DFT results

| Compound | System | Theory | Remark | Core-level C 1s binding energy (from the vacuum level of the adsorbate-free surface, calibrated to one measured line) [eV] |
|---|---|---|---|---|
| hydroxylated monoclinic ZrO2(-111), with 4.5 bridging OH per nm² | C atom (bonded to O and Co; one of 2 alike) of intact adsorbed CoCp(CO)2, coverage 0.75 per nm² | HSE06 ΔSCF on r²SCAN+rVV10 geometries | its lab check passed, but had no case like this; less sure, as electrons probably drifted into a level that the hole pulls down | 292.82 |